First-principles data

compound  space group  system  method  remark  result
monoclinic MnPd4Pt  C2/m  +1% biaxial strain in the (001) plane  mTASK  -  average DOS within approximately ±0.4 eV of the Fermi level 0.900 states/eV per atom; largest local spin magnetic moment μ_spin 4.429 μB
U3O8  Cmmm  +1.5% biaxial strain in the (010) plane  MS1  doubtful  average DOS within approximately ±0.4 eV of the Fermi level 0.416 states/eV per atom; spin polarisation of the electronic states near the Fermi level 82.73 %
orthorhombic Mo2InGaO8  Imm2  at 2.5 GPa  GGA-PBEsol  -  average DOS within approximately ±0.4 eV of the Fermi level 0.386 states/eV per atom; spin polarisation of the electronic states near the Fermi level 36.28 %; largest local spin magnetic moment μ_spin 0.938 μB
tetragonal ZrPd2Ge3  I4/mmm  -  r²SCAN  -  average DOS within approximately ±0.4 eV of the Fermi level 0.345 states/eV per atom
hexagonal Ti3ZrBi2P2  P-6m2  at 2.5 GPa  HSE  -  average DOS within approximately ±0.4 eV of the Fermi level 0.347 states/eV per atom
Gd3AlO  P-4m2  at 1.5 GPa  GGA-PBEsol  -  average DOS within approximately ±0.4 eV of the Fermi level 0.983 states/eV per atom; largest local spin magnetic moment μ_spin 6.913 μB
HfTa2TiO8  P2/m  -  r²SCAN+rVV10  -  average DOS within approximately ±0.4 eV of the Fermi level 0.329 states/eV per atom; spin polarisation of the electronic states near the Fermi level 73.92 %; largest local spin magnetic moment μ_spin 0.944 μB
cubic VGa12  Im-3  -  TM  -  average DOS within approximately ±0.4 eV of the Fermi level 0.452 states/eV per atom; spin polarisation of the electronic states near the Fermi level -7.91 %; largest local spin magnetic moment μ_spin 0.687 μB